Calculated properties

Task: estimate the PET-OMat-S (machine-learned potential) result for Au3Fe3Ni2 (P2/m).
Answer: formation energy 0.11 eV/atom

Q: What does DFT-PBEsol give for cubic Laves phase Rh2Sr?
A: The density of states within about 0.4 eV of the Fermi level is 1.242 states/eV per atom.

Task: estimate the DFT-PBEsol result for Si8Ti3V (C222).
Answer: lattice constant a 8.116 Å, lattice constant b 8.450 Å and lattice constant c 4.722 Å

Q: What does HSE06@PBE give for N substituting for O (next to 2 Ge and 1 Si) in GeSiO4 (Cmmm) (1 in 16)?
A: The calculated gap between filled and empty levels is 2.651 eV, the net spin moment of the cell is 1 μB and the largest spin moment on one atom is 0.289 μB.

Task: estimate the DFT-r2SCAN result for the (100) face of AlAsNi2 (Pmn2_1) (film 10.6 angstroms in thickness) (remark: doubtful: it includes the strain energy of another functional's geometry).
Answer: surface energy 1.57 J/m2

Task: estimate the DFT (LDA) result for the (110) face of Pb6S3SeTe2 (P2/m) (film 3.8 angstroms in thickness).
Answer: ionization energy 4.28 eV

Q: What does DFT-PBE give for the (11-20) surface of ZnSiN2 (R3m) (9.2 Å film)?
A: The electron affinity is 4.22 eV.

Task: estimate the vdW-DF-cx result for BrCuGaI3 (Cm).
Answer: volume 29.4 Å³/atom

Q: What does r2SCAN+rVV10 give for iron at the copper position (next to 1 Au, 1 Cu and 6 Sn) in AuCu3Sn4 (P-3m1) (1 out of 12)?
A: The density of states within about 0.4 eV of the Fermi level is 0.326 states/eV per atom, the spin polarisation near the Fermi level is -10.39 %, the net spin moment of the cell is 2.274 μB and the largest spin moment on one atom is 2.341 μB.

Q: What does DFT-PBEsol give for a (001) film of scandium nitride (thickness ≈ 11 Å)?
A: The density of states within about 0.2 eV of the Fermi level is 0.015 states/eV per atom.

Task: estimate the PET-OMat-S (machine-learned potential) result for Al3CoRu2 (P-3m1).
Answer: volume 13.0 Å³/atom

Q: What does DFT-PBEsol give for La4N3H3 (P2/m)?
A: The calculated band gap is 1.10 eV.